Relaxed structures from a DFT study of In on Ga's site at the Ga core of the 90° Shockley partial in GaP (F-43m)

They can include metastable forms and reference structures, such as a clean host or a free molecule. Learned potentials proposed many of the starting structures, and made any amorphous part.

The defect in the dipole's cell (Ga287InP288, charge +1, net moment 1 μB), relaxed in r2SCAN:
576
Lattice="18.8726 -18.9398 0.0166 21.1277 18.9398 -0.0294 0 0 15.4207" pbc="T T T"
Ga 21.842 -15.377 0.012
P 15.074 -13.017 0.011
Ga 17.306 -12.224 0.01
P 10.559 -9.863 0.02
P 17.278 -9.858 0.006
Ga 19.508 -9.072 0.003
P 19.546 -6.707 0.001
P 26.157 -6.713 -0.002
Ga 28.374 -5.96 0.017
Ga 8.262 -5.881 0.016
P 28.438 -3.593 0.013
P 8.174 -3.518 0.015
Ga 3.635 -2.757 0.005
Ga 1.049 0.399 0.015
P 34.08 2.713 0.003
P 20.341 2.762 -0.01
Ga 16.016 3.619 -0.006
Ga 22.581 3.565 -0.012
Ga 36.308 3.561 -0.012
P 22.685 5.924 -0.006
P 29.431 5.862 0.031
P 16.078 5.958 0.001
Ga 18.284 6.727 -0.006
Ga 24.924 6.704 0
Ga 31.677 6.684 -0.001
P 11.667 9.058 -0.015
P 18.297 9.078 -0.001
P 24.955 9.07 -0.003
Ga 13.877 9.818 0.023
Ga 20.505 9.869 -0.008
Ga 27.191 9.862 0.009
P 20.46 12.228 -0.012
P 27.162 12.232 -0.007
Ga 16.047 12.947 -0.009
Ga 22.674 13.018 -0.015
P 22.552 15.378 -0.027
Ga 18.121 16.15 -0.022
P 3.296 -0.402 0.068
Ga 7.589 0.394 0.05
Ga 29.415 3.474 0.086
P 13.85 12.163 0.066
Ga 30.658 -2.892 0.222
Ga 13.4 0.602 0.218
P 31.262 -0.6 0.748
Ga 11.173 0.633 1.258
P 33.328 -0.6 1.64
P 11.829 -3.46 1.685
P 10.556 2.864 1.807
P 16.324 -16.172 1.935
Ga 18.542 -15.371 1.939
P 18.429 -13.013 1.935
P 25.04 -12.982 1.912
Ga 13.915 -12.257 1.939
Ga 20.646 -12.225 1.933
P 13.911 -9.871 1.932
P 20.613 -9.864 1.929
P 27.215 -9.853 1.912
Ga 16.156 -9.073 1.935
Ga 22.826 -9.069 1.928
Ga 29.436 -9.135 1.924
P 29.43 -6.802 1.932
P 16.198 -6.699 1.936
P 22.857 -6.71 1.925
P 9.449 -6.633 1.938
Ga 18.445 -5.916 1.93
Ga 25.072 -5.935 1.923
Ga 11.719 -5.835 1.857
P 18.576 -3.55 1.932
P 25.166 -3.573 1.918
P 4.789 -3.539 1.938
Ga 33.749 -2.922 1.931
Ga 27.379 -2.821 1.933
Ga 14.148 -2.698 1.879
Ga 20.824 -2.749 1.92
P 27.705 -0.461 1.863
P 21.15 -0.395 1.899
Ga 16.847 0.402 1.934
Ga 23.413 0.408 1.852
Ga 37.757 0.41 1.895
P 4.07 2.762 1.92
P 17.051 2.765 1.919
P 23.699 2.76 1.907
Ga 32.838 3.433 1.931
Ga 25.979 3.523 1.916
Ga 6.237 3.61 1.887
Ga 19.264 3.561 1.92
Ga 12.723 3.689 1.885
P 32.793 5.836 1.918
P 19.363 5.92 1.922
P 26.054 5.896 1.922
P 12.768 6.011 1.918
Ga 14.984 6.728 1.927
Ga 21.582 6.717 1.922
Ga 8.362 6.751 1.868
P 14.986 9.067 1.945
P 21.611 9.079 1.922
P 28.334 9.063 1.937
Ga 17.189 9.849 1.928
Ga 23.836 9.869 1.922
P 17.148 12.201 1.929
P 23.803 12.234 1.917
Ga 19.345 13.004 1.918
Ga 26.03 13.036 1.92
P 19.23 15.362 1.906
Ga 21.422 16.169 1.904
P 21.113 18.531 1.911
Ga 9.44 -9.031 1.95
Ga 31.626 -6.055 2.037
Ga 7.006 -2.697 1.959
P 14.653 -0.379 1.953
Ga 4.444 0.407 1.981
Ga 28.311 6.672 1.963
P 6.731 -0.337 2.098
P 30.489 2.654 2.065
P 31.585 -3.717 2.17
Ga 29.858 0.366 2.374
P 11.361 -0.223 3.494
Ga 26.6 0.386 3.743
Ga 34.299 0.387 3.714
Ga 26.114 -9.108 3.844
P 12.815 -6.636 3.832
P 28.328 -3.767 3.847
P 21.894 -3.555 3.846
Ga 24.119 -2.765 3.842
In 10.688 -2.647 3.773
P 24.393 -0.407 3.817
P 36.595 -0.415 3.76
Ga 1.081 0.404 3.848
P 34.051 2.736 3.836
P 13.764 2.795 3.802
P 20.349 2.761 3.846
P 7.282 2.88 3.833
Ga 36.3 3.55 3.825
Ga 15.968 3.566 3.837
Ga 22.591 3.557 3.839
Ga 9.47 3.673 3.751
P 22.693 5.922 3.845
P 9.463 6.007 3.788
Ga 18.265 6.703 3.848
Ga 24.933 6.707 3.847
Ga 11.668 6.755 3.84
P 24.967 9.079 3.847
Ga 20.496 9.858 3.85
P 20.455 12.218 3.846
P 27.194 12.264 3.846
Ga 22.668 13.011 3.843
P 22.545 15.371 3.834
Ga 18.121 16.169 3.825
P 19.652 -16.176 3.866
Ga 21.856 -15.378 3.868
P 15.069 -13.027 3.861
P 21.746 -13.022 3.861
Ga 17.303 -12.231 3.86
Ga 23.948 -12.227 3.852
P 10.559 -9.868 3.872
P 17.279 -9.866 3.858
P 23.908 -9.876 3.853
Ga 19.508 -9.078 3.856
Ga 12.794 -9.031 3.852
P 26.115 -6.769 3.851
P 19.548 -6.714 3.854
Ga 28.335 -6.088 3.858
Ga 15.082 -5.88 3.86
Ga 21.773 -5.917 3.851
Ga 8.303 -5.817 3.873
P 34.837 -3.62 3.875
P 15.182 -3.507 3.864
P 8.206 -3.421 3.88
Ga 3.625 -2.765 3.867
Ga 17.476 -2.744 3.857
P 3.317 -0.403 3.878
P 17.838 -0.395 3.895
Ga 13.567 0.43 3.851
Ga 20.093 0.405 3.856
P 27.074 2.715 3.869
P 16.053 5.92 3.852
P 29.426 5.857 3.917
Ga 31.678 6.675 3.854
P 11.663 9.087 3.852
P 18.286 9.058 3.852
Ga 13.884 9.807 3.88
Ga 27.205 9.882 3.857
P 13.867 12.142 3.923
Ga 16.047 12.962 3.863
Ga 29.401 3.469 3.983
Ga 30.443 -2.921 4.1
Ga 7.726 0.572 4.095
P 29.876 -0.614 4.643
Ga 9.964 0.634 5.131
P 27.802 -0.605 5.51
P 33.42 -0.466 5.689
Ga 37.729 0.4 5.699
P 10.512 2.863 5.675
Ga 12.712 3.603 5.716
Ga 8.369 6.742 5.732
P 21.119 18.539 5.735
P 16.303 -16.179 5.784
Ga 18.529 -15.381 5.79
P 18.42 -13.021 5.79
P 25.042 -12.979 5.793
Ga 13.948 -12.219 5.788
Ga 20.64 -12.232 5.788
P 20.606 -9.871 5.786
P 27.219 -9.856 5.772
P 13.926 -9.846 5.777
Ga 16.168 -9.064 5.784
Ga 22.819 -9.078 5.778
Ga 29.434 -9.115 5.798
Ga 9.439 -9.039 5.801
P 29.429 -6.779 5.807
P 16.208 -6.697 5.777
P 22.845 -6.722 5.78
P 9.448 -6.642 5.798
Ga 25.06 -5.961 5.779
Ga 11.717 -5.856 5.798
Ga 18.453 -5.917 5.78
P 4.77 -3.563 5.799
P 18.583 -3.555 5.775
P 25.133 -3.608 5.778
Ga 27.342 -2.913 5.758
Ga 20.83 -2.754 5.775
Ga 33.73 -2.831 5.787
Ga 6.976 -2.716 5.81
Ga 14.107 -2.707 5.832
P 21.154 -0.401 5.782
Ga 4.316 0.405 5.838
Ga 16.715 0.409 5.814
Ga 23.386 0.418 5.763
P 4.071 2.769 5.785
P 17.022 2.761 5.773
P 23.681 2.768 5.775
Ga 32.921 3.541 5.803
Ga 6.247 3.615 5.781
Ga 19.255 3.551 5.771
Ga 25.946 3.55 5.772
P 12.752 5.949 5.756
P 19.355 5.912 5.776
P 26.043 5.915 5.783
P 32.842 5.907 5.78
Ga 14.964 6.703 5.779
Ga 21.58 6.707 5.773
Ga 28.296 6.696 5.82
P 14.979 9.048 5.805
P 21.608 9.069 5.776
P 28.327 9.077 5.793
Ga 17.186 9.831 5.779
Ga 23.834 9.857 5.775
P 17.153 12.182 5.78
P 23.796 12.221 5.771
Ga 19.344 13.007 5.771
Ga 26.022 13.017 5.773
P 19.229 15.37 5.757
Ga 21.423 16.176 5.761
Ga 31.634 -6.043 5.862
P 31.603 -3.702 5.947
P 11.814 -3.48 5.88
P 6.52 -0.385 5.881
P 14.411 -0.344 5.895
P 30.685 2.702 5.925
Ga 31.283 0.408 6.228
P 9.911 -0.364 7.378
P 24.546 -0.407 7.628
Ga 26.852 0.388 7.58
Ga 34.534 0.372 7.57
Ga 9.487 3.658 7.616
P 19.643 -16.176 7.72
Ga 21.847 -15.376 7.723
P 15.073 -13.016 7.719
P 21.749 -13.015 7.716
Ga 17.306 -12.224 7.72
Ga 23.944 -12.189 7.707
P 10.558 -9.865 7.732
P 17.277 -9.858 7.716
P 23.921 -9.839 7.707
Ga 12.806 -9.072 7.716
Ga 19.508 -9.073 7.713
Ga 26.135 -9.069 7.698
P 12.849 -6.699 7.702
P 19.547 -6.708 7.712
P 26.158 -6.715 7.707
Ga 28.374 -5.961 7.727
Ga 8.27 -5.879 7.727
Ga 15.105 -5.914 7.712
Ga 21.774 -5.916 7.709
P 21.899 -3.55 7.705
P 28.438 -3.593 7.722
P 34.829 -3.647 7.701
P 8.186 -3.509 7.727
P 15.245 -3.548 7.716
Ga 3.638 -2.757 7.735
Ga 17.51 -2.763 7.712
Ga 24.129 -2.754 7.699
Ga 10.43 -2.691 7.659
P 17.83 -0.409 7.706
P 36.739 -0.423 7.658
Ga 1.052 0.4 7.725
Ga 20.067 0.406 7.692
P 27.111 2.734 7.673
P 34.08 2.713 7.712
P 7.339 2.788 7.696
P 20.336 2.76 7.702
P 13.77 2.905 7.693
Ga 15.999 3.6 7.7
Ga 22.579 3.564 7.7
Ga 36.307 3.562 7.697
P 16.061 5.943 7.71
P 22.683 5.924 7.705
P 29.431 5.862 7.743
P 9.461 5.989 7.66
Ga 11.673 6.723 7.684
Ga 18.274 6.716 7.704
Ga 24.924 6.705 7.711
Ga 31.677 6.683 7.71
P 11.668 9.057 7.697
P 18.29 9.069 7.71
P 24.956 9.072 7.708
Ga 13.877 9.817 7.733
Ga 20.501 9.864 7.703
Ga 27.193 9.864 7.72
P 20.459 12.225 7.7
P 27.167 12.237 7.705
Ga 16.047 12.946 7.702
Ga 22.674 13.017 7.699
P 22.554 15.378 7.693
Ga 18.12 16.149 7.688
P 3.303 -0.401 7.78
Ga 7.644 0.418 7.773
Ga 29.416 3.474 7.797
P 13.85 12.162 7.776
Ga 30.658 -2.893 7.932
Ga 13.486 0.603 7.863
P 31.262 -0.6 8.457
Ga 11.036 0.615 9.164
P 33.327 -0.6 9.35
P 11.77 -3.453 9.528
P 10.54 2.874 9.547
P 16.324 -16.172 9.643
Ga 18.542 -15.371 9.648
P 18.429 -13.014 9.644
P 25.04 -12.977 9.622
Ga 20.646 -12.225 9.642
P 13.914 -9.879 9.648
P 20.614 -9.865 9.638
P 27.216 -9.852 9.623
Ga 16.158 -9.077 9.647
Ga 22.827 -9.07 9.637
Ga 29.437 -9.135 9.636
P 29.429 -6.802 9.642
P 16.201 -6.702 9.65
P 22.858 -6.712 9.635
Ga 18.448 -5.92 9.642
Ga 25.073 -5.936 9.632
Ga 11.709 -5.844 9.592
P 18.582 -3.553 9.647
P 25.168 -3.574 9.627
Ga 33.747 -2.922 9.641
Ga 20.828 -2.751 9.632
Ga 27.381 -2.822 9.643
Ga 14.109 -2.731 9.612
P 27.707 -0.462 9.574
P 21.146 -0.396 9.611
Ga 16.806 0.408 9.636
Ga 23.411 0.407 9.563
Ga 37.753 0.41 9.602
P 4.074 2.764 9.631
P 17.03 2.764 9.63
P 23.698 2.76 9.616
Ga 32.838 3.432 9.641
Ga 25.979 3.524 9.626
Ga 6.239 3.618 9.604
Ga 19.256 3.559 9.629
Ga 12.718 3.684 9.63
P 32.793 5.834 9.629
P 19.357 5.918 9.632
P 26.054 5.896 9.632
P 12.76 6.005 9.633
Ga 14.979 6.719 9.642
Ga 21.579 6.717 9.632
Ga 8.362 6.753 9.584
P 21.612 9.079 9.633
P 28.333 9.063 9.648
Ga 17.186 9.844 9.639
Ga 23.839 9.873 9.634
P 17.146 12.197 9.639
P 23.81 12.24 9.629
Ga 19.343 13.001 9.629
Ga 26.04 13.045 9.635
P 19.227 15.36 9.617
Ga 21.418 16.168 9.617
P 21.106 18.529 9.615
Ga 13.916 -12.263 9.651
Ga 9.439 -9.036 9.662
P 9.447 -6.639 9.651
Ga 31.625 -6.055 9.747
P 4.825 -3.528 9.66
Ga 7.059 -2.686 9.691
P 14.571 -0.393 9.681
Ga 4.456 0.41 9.686
Ga 28.31 6.672 9.674
P 14.982 9.06 9.656
P 6.757 -0.325 9.805
P 30.49 2.654 9.776
P 31.584 -3.717 9.88
Ga 29.859 0.365 10.085
P 11.338 -0.372 11.301
Ga 34.299 0.386 11.424
P 12.818 -6.646 11.548
Ga 10.742 -2.678 11.491
P 24.395 -0.408 11.524
P 36.595 -0.415 11.469
Ga 1.074 0.403 11.548
Ga 26.602 0.386 11.452
P 34.05 2.735 11.547
P 13.747 2.776 11.532
Ga 36.301 3.546 11.535
Ga 22.59 3.559 11.546
Ga 9.462 3.679 11.511
P 9.463 6.011 11.506
P 22.55 15.371 11.543
Ga 18.117 16.169 11.534
P 19.65 -16.176 11.574
Ga 21.854 -15.377 11.578
P 15.071 -13.032 11.572
P 21.745 -13.021 11.57
Ga 17.304 -12.234 11.57
Ga 23.946 -12.226 11.565
P 10.559 -9.871 11.583
P 17.281 -9.869 11.569
P 23.907 -9.875 11.563
Ga 19.511 -9.08 11.566
Ga 26.112 -9.105 11.554
Ga 12.796 -9.039 11.565
P 26.115 -6.767 11.561
P 19.552 -6.717 11.564
Ga 28.335 -6.087 11.569
Ga 15.083 -5.882 11.572
Ga 21.776 -5.919 11.561
Ga 8.334 -5.781 11.585
P 28.328 -3.767 11.558
P 21.9 -3.557 11.556
P 34.835 -3.621 11.585
P 15.182 -3.506 11.579
P 8.35 -3.365 11.589
Ga 3.632 -2.764 11.576
Ga 24.123 -2.766 11.551
Ga 17.475 -2.745 11.566
P 3.306 -0.405 11.57
P 17.802 -0.391 11.599
Ga 13.536 0.409 11.623
Ga 20.072 0.406 11.557
P 27.075 2.715 11.578
P 20.345 2.761 11.552
P 7.277 2.89 11.552
Ga 15.959 3.555 11.561
P 16.046 5.911 11.567
P 22.694 5.924 11.554
P 29.426 5.857 11.627
Ga 18.26 6.698 11.561
Ga 24.936 6.713 11.557
Ga 31.679 6.673 11.565
Ga 11.669 6.754 11.561
P 11.663 9.086 11.563
P 18.284 9.054 11.562
P 24.975 9.088 11.557
Ga 13.884 9.806 11.592
Ga 20.495 9.856 11.56
Ga 27.216 9.898 11.568
P 13.866 12.141 11.633
P 20.455 12.217 11.555
P 27.217 12.288 11.557
Ga 16.046 12.962 11.573
Ga 22.668 13.011 11.553
Ga 29.401 3.468 11.694
Ga 30.444 -2.921 11.81
Ga 7.724 0.585 11.813
P 29.877 -0.613 12.354
Ga 9.934 0.589 12.899
P 27.802 -0.604 13.22
P 33.421 -0.466 13.4
Ga 37.729 0.399 13.409
P 10.524 2.832 13.397
Ga 8.363 6.749 13.447
P 21.119 18.54 13.442
P 16.302 -16.18 13.495
Ga 18.528 -15.382 13.5
P 18.42 -13.022 13.501
P 25.037 -12.978 13.505
Ga 13.95 -12.224 13.498
Ga 20.639 -12.233 13.499
P 13.931 -9.853 13.486
P 20.607 -9.871 13.497
P 27.217 -9.85 13.482
Ga 16.171 -9.066 13.493
Ga 22.819 -9.078 13.49
Ga 29.432 -9.114 13.509
Ga 9.44 -9.037 13.511
P 29.428 -6.778 13.517
P 16.212 -6.699 13.486
P 22.846 -6.722 13.491
P 9.449 -6.64 13.51
Ga 25.061 -5.96 13.49
Ga 18.456 -5.917 13.488
Ga 11.708 -5.833 13.491
P 4.795 -3.557 13.496
P 18.59 -3.555 13.478
P 25.134 -3.607 13.489
P 11.764 -3.437 13.478
Ga 27.343 -2.912 13.469
Ga 20.834 -2.753 13.481
Ga 33.73 -2.831 13.498
Ga 7.013 -2.701 13.499
Ga 14.088 -2.684 13.53
P 21.148 -0.399 13.48
Ga 4.29 0.399 13.532
Ga 16.693 0.407 13.538
Ga 23.382 0.418 13.466
P 4.062 2.767 13.494
P 17.029 2.759 13.488
P 23.68 2.769 13.482
Ga 19.256 3.55 13.48
Ga 32.921 3.54 13.513
Ga 6.237 3.615 13.502
Ga 12.724 3.593 13.466
Ga 25.946 3.551 13.48
P 12.752 5.942 13.471
P 19.358 5.913 13.486
P 26.043 5.916 13.492
P 32.843 5.906 13.49
Ga 14.964 6.701 13.497
Ga 21.581 6.708 13.482
Ga 28.296 6.697 13.528
P 14.978 9.047 13.515
P 21.61 9.071 13.485
P 28.329 9.079 13.502
Ga 17.185 9.831 13.49
Ga 23.837 9.86 13.484
P 17.152 12.183 13.489
P 23.801 12.224 13.479
Ga 19.343 13.007 13.48
Ga 26.026 13.024 13.479
P 19.227 15.37 13.465
Ga 21.42 16.176 13.465
Ga 31.634 -6.043 13.573
P 6.48 -0.384 13.568
P 30.685 2.701 13.635
P 31.602 -3.702 13.657
P 14.402 -0.329 13.653
Ga 31.284 0.407 13.94
P 9.792 -0.375 15.09
Ga 10.404 -2.674 15.3
P 24.542 -0.405 15.334
Ga 26.849 0.389 15.288
Ga 34.537 0.372 15.281
Ga 9.485 3.653 15.328
P 19.639 -16.177 15.43
P 21.748 -13.015 15.427
Ga 23.942 -12.189 15.421
P 23.92 -9.839 15.419
Ga 12.806 -9.067 15.414
Ga 26.134 -9.066 15.41
P 12.85 -6.693 15.389
Ga 15.106 -5.908 15.416
Ga 21.774 -5.914 15.419
P 34.83 -3.646 15.411
P 15.25 -3.545 15.401
P 21.898 -3.548 15.415
Ga 17.513 -2.758 15.409
Ga 24.127 -2.753 15.409
P 17.848 -0.407 15.409
P 36.742 -0.422 15.37
Ga 20.075 0.407 15.396
P 27.11 2.734 15.383
P 7.335 2.778 15.404
P 13.826 2.899 15.407
P 9.458 5.987 15.363
Ga 11.671 6.723 15.396
